[GGA-PBEsol] Al3Sc (Pm-3m), randomly placed Ga atoms on Al sites, 25.0 per 100 lattice sites, or 33% of the Al sites: typical dNN(Ga–Ga) = 2.89 Å, typical shortest Ga–Sc distance for each Ga atom = 2.84 Å, typical shortest Ga–Al distance for each Ga atom = 2.85 Å, typical dNN(Sc–Sc) = 4.02 Å, typical shortest Sc–Al distance for each Sc atom = 2.86 Å, typical dNN(Al–Al) = 2.85 Å